First-principles data

LDA run on MgZrGa6 [P4/mmm, #123] finished: density of states within about 0.4 eV of the Fermi energy = 0.379 states/eV per atom
BEEF-vdW run on K2TlVSe4 [I-42m], (001) surface, 19.1 Å film finished: VBM depth below vacuum = 5.6 eV
PBEsol+U run on nickel tungstate (001) [P2_1/c, #14], 7.5 Å thick (remark: doubtful: the cell's symmetry or starting geometry may have kept it from a lower structure) finished: calculated bandgap = 1.9 eV [measured: bulk NiWO4 (wolframite, P2/c): band gap = 2.97 eV]
HSE06 run on barium aluminum tantalate [R-3m, #166], substitutional Ti impurity at the Al site (site 1 of 2), 1 of 4 replaced (remark: doubtful: it includes the strain energy of another functional's geometry) finished: substitution energy E_sub = 0.1 eV
HSE06 run on ordered Hf0.25Zr0.5Ti0.25SO [C2, #5] finished: formation energy from the elements = -2.3 eV/atom
LDA run on MnIrCl6 [C2] finished: maximum spin magnetic moment on a single atom = 3.700 Bohr magnetons
PBEsol run on FeCo2Ga [Fm-3m], Sn substituting for Fe, 1 in 8 finished: density of states within about 0.4 eV of the Fermi energy = 0.487 states/eV per atom, spin polarization near E_F = -3.28 %, total spin moment per cell = 36.06 Bohr magnetons, maximum spin magnetic moment on a single atom = 2.798 Bohr magnetons
r2SCAN run on TiNb2C2 [C2/c], (110) surface, 4.4 Å film finished: workfunction = 3.1 eV
HSE06 run on stishovite (SiO2) [P42/mnm], Se substituting for Si, 1 in 8 (remark: doubtful: it includes the strain energy of another functional's geometry) finished: substitution energy E_sub = 9.8 eV
HSE06 run on Ga5AlP4Sb2 [Pmm2, #25], substitutional Si impurity at the Sb site, 1 of 8 replaced (remark: doubtful: it includes the strain energy of another functional's geometry) finished: substitution energy E_sub = 0.9 eV
r2SCAN run on MgYPd5P2 [P4/mmm, #123], neutral missing Pd atom (14-fold site), 36-site supercell, all Δμ = 0 relative to the elemental phases finished: formation enthalpy = 1.8 eV
TASK run on BeAcGeH [P3m1], neutral H vacancy, 36-atom cell finished: total spin moment per cell = 1.008 Bohr magnetons, maximum spin magnetic moment on a single atom = 0.083 Bohr magnetons
HSE06 run on BaSrPbV2O8 [R3m, #160] finished: mean atomic volume = 15 Å³ per atom
r2SCAN run on VPd6Cu2 [C2/m, #12] finished: density of states within about 0.4 eV of the Fermi energy = 0.830 states/eV per atom
PBEsol run on HfTaC2 [P4/nmm, #129] finished: elastic stiffness c33 = 672.4 GPa, elastic stiffness c44 = 191.2 GPa, ν_VRH = 0.204, longitudinal sound speed in the polycrystalline material = 6.503 km/s, isotropic aggregate V_S = 3.963 km/s, Debye temperature from elastic constants = 577.0 K
r2SCAN run on TaMo15 [Pm-3m, #221] finished: length of lattice vector a = 6.317 Å
r2SCAN run on Li2O [Fm-3m], Re substituting for Li, 2.5% Re finished: total spin moment per cell = 2 Bohr magnetons, maximum spin magnetic moment on a single atom = 0.966 Bohr magnetons
r2SCAN run on RhCu5 [Cmmm], (100) surface, 7.3 Å film finished: surface formation energy = 1.9 J m⁻²
PBEsol+DMFT run on IrCo2Al (110) [P4/mmm, #123], 3.7 Å thick finished: largest lasting magnetic moment of any d shell in the paramagnetic regime = 0.789 Bohr magnetons, largest instantaneous d-shell moment m_inst = 1.578 Bohr magnetons, mass enhancement m*/m = 1.944
B3LYP run on K2NaBP2 [C2/m, #12] finished: calculated widest gap in the density of states around E_F = 2.860 eV, calculated ε(lowest unoccupied) − ε(highest occupied) = 2.860 eV
HSE06 run on VMo4Si3 (101) [I4/mcm, #140], 10.7 Å thick finished: calculated bandgap = 0.0 eV
LDA run on ordered Pt2Ge0.5Si0.5 [P4/mmm, #123], neutral Pt-on-Ge antisite defect, 24-atom simulation cell finished: density of states within about 0.4 eV of the Fermi energy = 0.395 states/eV per atom
r²SCAN+SOC run on CaCd2 [P63/mmc] finished: density of states within about 0.4 eV of the Fermi energy = 0.431 states/eV per atom
HSE06 run on ordered Hg0.5Zn0.5S [P-4m2, #115], substitutional Cd impurity at the Hg site, 1 of 8 replaced finished: calculated widest gap in the density of states around E_F = 1.649 eV, calculated ε(lowest unoccupied) − ε(highest occupied) = 1.649 eV
HSEsol run on Sr2Bi3 [Pnna, #52] finished: calculated bandgap = 0.0 eV
PBEsol run on Ca3Ni2Zn2Sb4 [P-3m1], neutral Sb vacancy (4-fold site), 33-atom cell, from the pure elements finished: formation enthalpy = 1.4 eV
r2SCAN run on ordered In0.4Ga0.6As0.4Sb0.6 (100) [Imm2, #44], 8.6 Å thick finished: VBM depth below vacuum = 4.7 eV
rev-vdW-DF2 run on SnPtS4 [P-3m1, #164], neutral native Sn interstitial, 36-atom simulation cell finished: total spin moment per cell = 0.002 Bohr magnetons, maximum spin magnetic moment on a single atom = 0.000 Bohr magnetons
HSE06 run on zirconium monotelluride [P-6m2, #187], substitutional Hf impurity at the Zr site, 1 of 18 replaced finished: density of states within about 0.4 eV of the Fermi energy = 0.143 states/eV per atom
SOGGA run on Pt3Cu5 [R-3m, #166], neutral missing Pt atom, Cu-rich environment, 32 atoms per supercell (remark: doubtful: it includes the strain energy of another functional's geometry) finished: formation enthalpy = 2.1 eV
mBEEF run on ZrInSn2 (110) [P4/mmm, #123], 8.2 Å thick (remark: doubtful) finished: density of states within about 0.2 eV of the Fermi energy = 0.568 states/eV per atom
PBEsol run on Ag4Cu3 [I4mm, #107] finished: formation energy from the elements = 0.1 eV/atom